Computed values

Q: What does r²SCAN+rVV10 give for Hf4CB in I41md (on the lattice of Hf4CN)?
A: The N(E) within ~0.4 eV of EF is 0.662 states/eV per atom.

Task: estimate the r2SCAN result for Nb4Ge2BC in P312.
Answer: N(E) within ~0.4 eV of EF 0.397 states/eV per atom

Task: estimate the r²SCAN+SOC result for UAuSb2 in P4/nmm (+3% biaxial strain in the (001) plane).
Answer: N(E) within ~0.4 eV of EF 0.757 states/eV per atom, largest local spin magnetic moment μ_spin 2.366 μ_B and maximum absolute m_orb over all atomic sites 1.783 μ_B

Q: What does AM05+SOC give for PdRu6Sn4 in P3m1 (at 3 GPa)?
A: The N(E) within ~0.4 eV of EF is 0.986 states/eV per atom and the largest local spin magnetic moment μ_spin is 0.036 μ_B.

Task: estimate the LDA result for MnCuCo4Sn2 in P4/mmm (+1.5% biaxial strain in the (001) plane, other dimensions held).
Answer: N(E) within ~0.4 eV of EF 1.065 states/eV per atom, spin polarisation near the Fermi level -11.90 % and largest local spin magnetic moment μ_spin 2.911 μ_B

Task: estimate the optB86b-vdW result for U2Ru3Al in P63/mmc.
Answer: N(E) within ~0.4 eV of EF 1.651 states/eV per atom

Q: What does PBEsol give for Mn2PtAl3 in Pmmm (spins parallel)?
A: The N(E) within ~0.4 eV of EF is 0.683 states/eV per atom, the spin polarisation near the Fermi level is -54.84 % and the largest local spin magnetic moment μ_spin is 1.472 μ_B.

Task: estimate the rMS-RPBEl result for NbVReMoB4 in Amm2 (+0.5% biaxial strain in the (100) plane).
Answer: N(E) within ~0.4 eV of EF 0.428 states/eV per atom